We ran PBEsol on a (11-20) film of Ba5Sr2 (approx. thickness: 10 Å, orientation: {110} (parent cubic basis)) and found that its unit-cell edge length a is 10.51 Å, its b lattice parameter is 11.82 Å, its mean distance to the closest neighbouring atom is 4.104 Å and its thickness between the outermost atoms is 6.813 Å.
When a neutral N vacancy (site 2 of 3) in Sc6N5 (C2/m) (33-atom cell) is calculated with HISS, the density of electronic states g(E) within roughly 0.4 eV on either side of the Fermi level is 0.222 states/eV per atom.
When Rb substituting for K (site 1 of 2) in K2BaSnI6 (R3) (1 in 6) is calculated with HSE06, the calculated width of the largest electronic gap close to EF is 3.619 eV and the calculated energy of the lowest unoccupied state relative to the highest occupied state is 3.619 eV.
We ran PBEsol on a neutral sulfur monovacancy (V_S) (site 1 of 3) in a sheet of FeNb2S6 (simulation box of 27 atoms) and found that its density of electronic states g(E) within roughly 0.4 eV on either side of the Fermi level is 0.443 states/eV per atom, its spin polarization near EF is -17.94 %, its M_tot per cell is 5.509 Bohr magnetons and its highest spin moment of any atom is 2.073 Bohr magnetons.
We ran r2SCAN on the (110) surface of Pb7S5Se2 (P-1) (8.2 Å film) and found that its ionization potential is 4.90 eV.
We ran LDA on the (110) surface of MgNi2Ga (P4/mmm) (4.1 Å film) and found that its electron work function is 4.32 eV.
We ran PET-OMat-S (machine-learned potential) on Hf substituting for Nb in TiNb2Mo3 (P4/mmm) (1 in 8) and found that its ΔE_sub is 0.28 eV.
When the CaScPt2Al(100) surface (I-4m2) (thickness t = 10.4 Å) is calculated with rev-vdW-DF2 (remark: doubtful: it includes the strain energy of another functional's geometry), the specific surface energy is 1.31 J/m^2.
We ran r²SCAN+rVV10 on Ti6RuCu5 (Cmm2) and found that its density of electronic states g(E) within roughly 0.4 eV on either side of the Fermi level is 0.738 states/eV per atom.
We ran EAM (force field) on Au5Cu (Amm2) and found that its V/N is 16.2 Å^3/atom.
We ran PBEsol on the (10-10) surface of LiInSe2 (R-3m) (7.9 Å film) and found that its specific surface energy is 0.79 J/m^2.
When LuTeH (P-6m2) is calculated with vdW-DF-cx, the stiffness matrix element C44 is 64.85 GPa, the νH is 0.186, the longitudinal acoustic velocity (polycrystalline average) is 4.024 km s⁻¹, the aggregate shear-wave velocity VS is 2.500 km s⁻¹ and the θD from elastic constants is 312.8 K.
We ran r²SCANh on B4PAsSb2 (I-42m) and found that its calculated width of the largest electronic gap close to EF is 1.360 eV and its calculated energy of the lowest unoccupied state relative to the highest occupied state is 1.360 eV.
When a neutral manganese-on-thallium antisite (Mn_Tl) in Tl2CdMnF6 (Fm-3m) (simulation box of 30 atoms) is calculated with mTASK, the M_tot per cell is 18.99 Bohr magnetons and the highest spin moment of any atom is 4.734 Bohr magnetons.
When the Ca2Al3(100) surface (Fdd2) (thickness t = 12.7 Å) is calculated with PBEsol, the electron work function is 3.14 eV.
We ran r2SCAN on antimony-site tin (Sn_Sb) (9-fold site) in BaPd6Sb4 (P-6m2) (1-in-12 replacement) and found that its unit-cell edge length a is 7.710 Å, its unit cell dimension c is 4.343 Å, its average bond length at the dopant site (9 nearest neighbors) is 2.758 Å and its relative change in mean atomic volume is -0.101 %.